DFT results

When W2Mo2Si6GeC9 (#160) (middle one of the dopant pairs) is calculated with HSE, the density of states within about 0.4 eV of the Fermi energy is 0.242 states/eV per atom.
When the LaAu6 (100) surface (#15) (7.7 Å slab) is calculated with HSE, the vacuum work function is 4.57 eV.
When the ordered Ta0.5Nb0.5Au (010) surface (#35) (4.2 Å slab) is calculated with GGA-PBEsol, the vacuum work function is 4.65 eV.
When ordered Pd3PtZn0.5Cd1.5 (#107) is calculated with GGA-PBEsol, the formation energy from the elements is -0.29 eV per atom.
We ran r²SCAN on the PdSn (11-20) surface (#194) (4.1 Å slab) and found that its mean NN distance is 2.681 Å, its z_max − z_min of the slab's atomic positions is 2.917 Å and its minimum interatomic distance is 2.681 Å.
We ran GGA-PBEsol on Ta3TiRh4Cu16 (#215) and found that its calculated energy gap is 0.00 eV.
When Cu5Ge (Cmmm) is calculated with PET-MAD-S 1.6 (machine-learned potential), the formation energy from the elements is 0.03 eV per atom.
We ran MACE-MPA-0 (machine-learned potential) on Li2La4AgAuO4Se4 (#121) and found that its formation energy from the elements is -2.29 eV per atom.